Simulation summary

low-density amorphous structure of InGaZnO4 at 4.75 grams per cubic centimetre, Zn atom (bonded to 4 O; 3.67 Å from the defect) at an O vacancy (charge +2; the missing O was bonded to 1 In and 1 Ga; nearest metals In at 2.4 Å, Ga at 2.5 Å, In at 3.0 Å, Ga at 3.3 Å and Zn at 3.3 Å) | HSE06 on r2SCAN geometries (remark: such values missed their lab check; a learned potential made the glass; includes a lasting rearrangement of the glass) | ⁶⁷Zn quadrupole coupling constant (C_Q): 19.3 MHz
amorphous SiO2 with 4.1 OH per nm², reaction O-[C4H12NSi]* + HfCp(OMe)3 → O-Hf(C5H5)(OMe)2* + [C4H12NSi]OMe (HfCp(OMe)3 = (cyclopentadienyl)trimethoxohafnium) at a full inhibitor layer of bis(dimethylamino)dimethylsilane (bound by SiMe2(NMe2)2 + H* → SiC4H12N* + C2H7N; 2.1 per nm²), less one molecule per cell,, 1.45 nm² cell | HSE06-D3(BJ)//r2SCAN+rVV10 (remark: not checked against measurements; from a constrained structure, not a true saddle; one patch of a glass that a learned potential made; the reference layer relaxed to a lower form; the slab has a lower form) | energy of the transition state with respect to the separated reactants: 0.79 eV | surface reaction barrier starting from the adsorbed state: 1.74 eV